Simulation summary

CoAg$_7$ [No. 139] | DFT (r2SCAN) (remark: not the ground state) | electronic density of states near the Fermi level (within about 0.2 eV) 0.296 states/eV per atom | spin polarization P close to the Fermi level -9.79 % | largest local spin magnetic moment μ$_{spin}$ 2.030 μ_B
Mg$_2$Ta$_2$Ti [No. 139] | DFT (r2SCAN) | density 8.073 g/cc | mean nearest-neighbour (NN) spacing 2.826 Å | cell length a 2.826 Å | cell parameter along the c axis 23.61 Å | average Ta-site bond length (12 nearest neighbors) 2.980 Å
Ba3Hf2PbO9 [P-3m1] | TM (remark: doubtful) | reciprocal of the direction-averaged inverse hole effective mass 1.221 m_e
Cs4H4TeSSe2 [Cm] | DFT (r2SCAN) | v$_t$ (polycrystal) 1.051 km/s | elastic-constant Debye temperature T$_D$ 107.0 K